| Formula | Case | Theory | Remark | Energy relative to the polar Pca21 film [meV per formula unit] |
|---|---|---|---|---|
| polar orthorhombic (Pca21) ZrO2 with Ti on 12.5% of the cation sites | clamped to the polar phase's (001) plane at -2% biaxial strain, in its own lowest orientation, one quasi-random Zr28Ti4O64 cell | DFT (LDA) | not checked against measurements | -21.2 |
| monoclinic ZrO2 (P21/c) | clamped to the polar phase's (101) plane at -3% biaxial strain, in its own lowest orientation | DFT (PBEsol) | not checked against measurements; the monoclinic phase is strongly distorted | -10.6 |
| tetragonal P42/nmc HfO2 with Y substituting 6.25% of the cation sites and charge-compensating vacancies on 1.56% of the O sites | clamped to the polar phase's (001) plane at +1% biaxial strain, in its own lowest orientation, one quasi-random Hf30Y2O63 cell | DFT (LDA) | the same calculation in r2SCAN+rVV10 missed its lab check; the tetragonal cell is distorted, and is tetragonal only on average | 38.7 |
| monoclinic HfO2 (P21/c) alloyed with Sn at 6.25% of the metal sites | clamped to the polar phase's (001) plane at 0% biaxial strain, in its own lowest orientation, one quasi-random Hf30Sn2O64 cell | DFT (PBEsol) | not checked against measurements | -48.3 |
| P21/c monoclinic phase of HfO2 with Y dopants at 12.5% of cation sites and charge-neutralizing O vacancies at 3.12% of sites | clamped to the polar phase's (001) plane at -2% biaxial strain, in its own lowest orientation, one quasi-random Hf28Y4O62 cell | HSE06 on r2SCAN+rVV10 geometries | not checked against measurements | -23.0 |
| vacancy-compensated Al-doped Pca2₁ HfO2, Al on 12.5% of cation sites and vacancies on 3.12% of O sites | clamped to the polar phase's (001) plane at 0% biaxial strain, in its own lowest orientation, one quasi-random Hf28Al4O62 cell | r2SCAN+rVV10 | not checked against measurements; a more distorted form of the stress-free polar phase is lower | 0.0 |
| tetragonal P42/nmc ZrO2 with Gd substituting 12.5% of the cation sites and charge-compensating vacancies on 3.12% of the O sites | clamped to the polar phase's (001) plane at +2% biaxial strain, in its own lowest orientation, one quasi-random Zr28Gd4O62 cell | HSE06 on r2SCAN+rVV10 geometries | the same calculation in r2SCAN+rVV10 missed its lab check; a more distorted form of the stress-free polar phase is lower; the tetragonal cell is distorted, and is tetragonal only on average | -31.3 |
| vacancy-compensated Sc-doped Pca2₁ HfO2, Sc on 6.25% of cation sites and vacancies on 1.56% of O sites | clamped to the polar phase's (001) plane at +1% biaxial strain, in its own lowest orientation, one quasi-random Hf30Sc2O63 cell | HSE06 on r2SCAN+rVV10 geometries | not checked against measurements | -3.1 |
| P21/c monoclinic phase of Hf0.5Zr0.5O2 with Ga dopants at 12.5% of cation sites and charge-neutralizing O vacancies at 3.12% of sites | clamped to the polar phase's (001) plane at 0% biaxial strain, in its own lowest orientation, one quasi-random Hf14Zr14Ga4O62 cell | DFT (LDA) | not checked against measurements | -32.9 |
| tetragonal (P42/nmc) Hf0.5Zr0.5O2 with uncompensated vacancies on 3.12% of the O sites | clamped to the polar phase's (111) plane at +2% biaxial strain, in its own lowest orientation, one quasi-random Hf16Zr16O62 cell | DFT (LDA) | the same calculation in r2SCAN+rVV10 missed its lab check; the tetragonal cell is distorted, and is tetragonal only on average | 16.2 |
| vacancy-compensated Er-doped HfO2 in the antipolar Pbca structure, 6.25% Er on cation sites, 1.56% V_O on O sites | clamped to the polar phase's (001) plane at 0% biaxial strain, in its own lowest orientation, one quasi-random Hf30Er2O63 cell | DFT (LDA) | not checked against measurements | -10.8 |
| tetragonal (P42/nmc) ZrO2 with Al on 6.25% of the cation sites and Ta on 6.25% of the cation sites | clamped to the polar phase's (001) plane at 0% biaxial strain, in its own lowest orientation, one quasi-random Zr28Al2Ta2O64 cell | HSE06 on r2SCAN+rVV10 geometries | the same calculation in r2SCAN+rVV10 missed its lab check | 3.2 |